With transition-state theory on r2SCAN+rVV10, we obtain for the reaction Si3H8(g) → SiH(SiH3)2* + H* (dissociative adsorption; SiH(SiH3)2 goes to the Ge atom and H to the Si atom) at the two atoms of one dimer (bare Si and bare Ge) on clean (001) surface of silicon with 2×1 periodicity (surface cell area 2.36 nm²) (remark: this method missed its lab check on barriers) a log10 of the gas-surface reaction rate in s⁻¹ per free site at a reactant gas pressure of 1 Torr and 400 °C of 3.8, a log10 of the gas-surface reaction rate in s⁻¹ per free site at a reactant gas pressure of 1 Torr and 600 °C of 2.9, a log10 of the gas-surface reaction rate in s⁻¹ per free site at a reactant gas pressure of 1 Torr and 800 °C of 2.4, a log10 of the gas-surface reaction rate in s⁻¹ per free site at a reactant gas pressure of 1 Torr and 1000 °C of 2.1, a base-10 logarithm of the rate constant (s⁻¹) at 400 °C, with the adsorbed state as the initial state of 9.9 and a base-10 logarithm of the rate constant (s⁻¹) at 600 °C, with the adsorbed state as the initial state of 10.3.

Calculations on the etch step (*Si)(*SiH)2SiH + HF(g) → (*SiH)2SiHF + *SiH (HF breaking the Si-Si back bond) on (110) surface of silicon with every outermost atom terminated by a single hydrogen atom (1.25 nm² supercell) with transition-state theory on HSE06-D3(BJ)//r2SCAN+rVV10 with a CCSD(T) cluster correction (remark: r2SCAN+rVV10 missed its lab check on barriers) yield a log₁₀[r(1 Torr, 25 °C)/s⁻¹] for reaction from the gas phase (r per free site) of -30.9, a log₁₀[r(1 Torr, 250 °C)/s⁻¹] for reaction from the gas phase (r per free site) of -16.2, a log₁₀[r(1 Torr, 600 °C)/s⁻¹] for reaction from the gas phase (r per free site) of -8.3 and a log10 of the forward rate constant (s⁻¹) at 25 °C, starting from the adsorbed reactant of -24.0.

Calculations on the etch step (*O)3SiF + COF2(g) → (*O)2SiF2 + *OCOF (COF2 breaking the Si-O back bond) on α-cristobalite SiO2(101) with 4.9 single silanols per nm² (1.63 nm² cell) with transition-state theory on RPBE//r2SCAN+rVV10 (remark: r2SCAN+rVV10 missed its lab check on barriers) yield a log₁₀[r(1 Torr, 25 °C)/s⁻¹] for reaction from the gas phase (r per free site) of -36.5, a log₁₀[r(1 Torr, 250 °C)/s⁻¹] for reaction from the gas phase (r per free site) of -20.5 and a log₁₀[r(1 Torr, 600 °C)/s⁻¹] for reaction from the gas phase (r per free site) of -11.8.